crystal & system & method & remark & thermochemical threshold energy at 0 K [eV] \\
\hline
gas-phase ion-pair formation e⁻ + YCl2(NHMe) → YCl2⁻ + NHMe⁺ (rearranged) + e⁻ & - & ωB97M-V//ωB97X-D3(BJ) & not checked against measurements & 8.39 \\
gas-phase dissociative ionization e⁻ + SnMe3(SiH3) → SnMe2(SiH3) + CH3⁺ + 2 e⁻ & - & B2GP-PLYP-D3(BJ)//ωB97X-D3(BJ) & not checked against measurements & 12.61 \\
gas-phase electron-impact dissociative ionization e + OsO2Cl → OsOCl⁺ + O + 2e & - & ωB97M-V//ωB97X-D3(BJ) & not checked against measurements; a ground state's spin is unsure & 15.15 \\
gas-phase dissociative ionization e⁻ + Fe(chd)(CO)2 → Fe(chd)(CO) + CO⁺ + 2 e⁻ & chd: 1,3-cyclohexadiene & B2GP-PLYP-D3(BJ)//ωB97X-D3(BJ) & not checked against measurements; the double hybrid and the other functionals disagree; a ground state's spin is unsure & 16.29 \\
gas-phase electron-impact dissociative ionization GaBrI + e⁻ → I⁺ + GaBr + 2e⁻ & - & B2GP-PLYP-D3(BJ)//ωB97X-D3(BJ) & not checked against measurements & 11.27 \\
dissociative attachment process e + C2H6 → H⁻ + C2H5 in the gas phase & parent molecule: ethane & B2GP-PLYP-D3(BJ)//ωB97X-D3(BJ) & not checked against measurements & 3.68 \\
gas-phase dissociative electron attachment e⁻ + MoCpCl(CO)3 → MoCl(CO)3 + Cp⁻ & - & PBE0-D3(BJ)//ωB97X-D3(BJ) & not checked against measurements & 1.56 \\
the gas-phase dissociative ionization e⁻ + HNO → NH⁺ + O + 2 e⁻ & - & CCSD(T)//ωB97X-D3(BJ) & not checked against measurements; a ground state's spin is unsure; spin-contaminated & 18.51 \\
the gas-phase dissociative electron attachment e⁻ + Ru(acac)3 → Ru(acac)2⁻ + acac & acac: acetylacetonato & PBE0-D3(BJ)//ωB97X-D3(BJ) & not checked against measurements & 2.09 \\
the gas-phase dissociative ionization e⁻ + C5F12 → CF3CFCF2CF2CF3⁺ (rearranged) + F + 2 e⁻ & parent molecule: perfluoropentane & B2GP-PLYP-D3(BJ)//ωB97X-D3(BJ) & this method's mean absolute error is over its lab check's limit & 14.09 \\
the gas-phase dissociative ionization e⁻ + Sn(iPr) → Sn + iPr⁺ + 2 e⁻ & - & CCSD(T)//ωB97X-D3(BJ) & not checked against measurements; an atom's spin-orbit lowering may be too small & 9.30 \\
the gas-phase dissociative electron attachment e⁻ + In(OH)3 → In(OH)2 + OH⁻ & - & PBE0-D3(BJ)//ωB97X-D3(BJ) & not checked against measurements & 1.76 \\
the gas-phase dissociative electron attachment e⁻ + SbOBr3 → SbOBr2⁻ + Br & - & CCSD(T)//ωB97X-D3(BJ) & not checked against measurements & -1.91 \\
gas-phase dissociative electron attachment e⁻ + MoMe2 → MoMe⁻ + CH3 & - & B2GP-PLYP-D3(BJ)//ωB97X-D3(BJ) & not checked against measurements; spin-contaminated & 1.87 \\
gas-phase dissociative electron attachment e⁻ + nPrOH → nPr⁻ + OH & parent molecule: 1-propanol & PBE0-D3(BJ)//ωB97X-D3(BJ) & not checked against measurements & 4.03 \\
gas-phase dissociative electron attachment e⁻ + GeMe3(Me-amd) → GeMe3⁻ + Me-amd & Me-amd: N,N'-dimethylacetamidinato & ωB97M-V//ωB97X-D3(BJ) & not checked against measurements & 2.18 \\
gas-phase dissociative ionization e⁻ + AlMe2(OPh) → AlMe(OPh)⁺ (rearranged) + CH3 + 2 e⁻ & - & B2GP-PLYP-D3(BJ)//ωB97X-D3(BJ) & not checked against measurements & 9.84 \\
the gas-phase dissociative ionization e⁻ + MgCl(NH2) → MgCl⁺ + NH2 + 2 e⁻ & - & PBE0-D3(BJ)//ωB97X-D3(BJ) & not checked against measurements & 11.16 \\
the gas-phase dissociative electron attachment e⁻ + AlH2F → AlH2 + F⁻ & - & r²SCAN-D4//ωB97X-D3(BJ) & not checked against measurements & 3.36 \\
dissociative attachment process e + VBr3 → Br⁻ + VBr2 in the gas phase & - & B2GP-PLYP-D3(BJ)//ωB97X-D3(BJ) & not checked against measurements; an electronic state is unsure & -0.46 \\
gas-phase electron-impact dissociative ionization e + CH2 → CH⁺ + H + 2e & - & B2GP-PLYP-D3(BJ)//ωB97X-D3(BJ) & not checked against measurements & 15.10 \\
the gas-phase dissociative electron attachment e⁻ + GaH2(AsH3) → GaH(AsH3)⁻ + H & - & PBE0-D3(BJ)//ωB97X-D3(BJ) & not checked against measurements & 1.51 \\
gas-phase dissociative ionization e⁻ + InMe(NH2)2 → In(NH2)2⁺ + CH3 + 2 e⁻ & - & r²SCAN-D4//ωB97X-D3(BJ) & not checked against measurements & 9.18 \\
the gas-phase dissociative electron attachment e⁻ + SnEt2 → SnEt + C2H5⁻ & - & r²SCAN-D4//ωB97X-D3(BJ) & not checked against measurements & 2.37 \\